First-principles data

hydrogen-terminated Ge(001)-2×1 surface, reaction H* + H* → H2(g) (recombinative desorption) at facing atoms of two dimer rows (Ge-H and Sn-H), lateral cell area of 2.56 nm²; HSE06-D3(BJ)//r2SCAN+rVV10 (remark: r2SCAN+rVV10 missed its lab check on barriers); forward reaction barrier, Ea,fwd 1.80 eV; Eb,rev referenced to the adsorbed products 0.46 eV
β-Si3N4(0001) with 6.0 NH2 and 6.0 NH per nm², etch step (*N)2(*NH)SiF + HF(g) + H2O(g) → (*N)2SiF2···*NH2 + H2O(g) (HF adding across the Si-N back bond (to *NH), with H2O as the proton's relay; biaxially strained by -2%), 1.44 nm² cell; RPBE//r2SCAN+rVV10 (remark: r2SCAN+rVV10 missed its lab check on barriers; other bonds change too); forward barrier from the adsorbed state 1.59 eV; ΔETS vs. isolated reactants 0.88 eV; ΔE‡_rev (from an intermediate) 0.85 eV; effective activation energy Ea,eff (largest rise from any state to any subsequent state, desorption included) 1.59 eV